With revTPSS, we obtain for FeCo6 [C2/m, No. 12] a net magnetic moment of 1.91 μB/atom. Calculations on Zr3Ge2 [P4/mbm, No. 127] with r2SCAN+rVV10 yield a net magnetic moment of 0.00 μB/atom. Calculations on the LiAg3 (111) surface [Pm-3m, No. 221] with r²SCAN yield a work function of 4.01 eV. Calculations on Ca3Ga2O6 [P21/c, No. 14] with HSE06 yield a formation energy of -2.50 eV/atom.